First-principles data

Compound  System  Functional  Remark  Electronic reaction energy [eV]  Reaction free energy with each gas at 1 bar (200 °C) [eV]  Reaction free energy with each gas at 1 bar (300 °C) [eV]  Reaction free energy with each gas at 1 bar (400 °C) [eV]
the reaction Ru(EtCp)(dmpd)(g) + chd(g) → Ru(s) + cyclo[C(CHCH3)CHCHCHCH](g) + cyclo[CH2CH2CH2CH2CHCH](g) + 2 CH3CCH(g) + 1/2 C2H4(g)  chd: 1,3-cyclohexadiene, dmpd: 2,4-dimethylpentadienyl  RPBE//rev-vdW-DF2  this method missed its lab check, putting depositions too far uphill  2.80  0.35  -0.11  -0.57
overall reaction Mo(PF3)6(g) + 18 H2O(g) → Mo(s) + 9 O2(g) + 6 PH3(g) + 18 HF(g)  -  RPBE//rev-vdW-DF2  this method missed its lab check, putting depositions too far uphill  50.43  38.20  36.13  34.05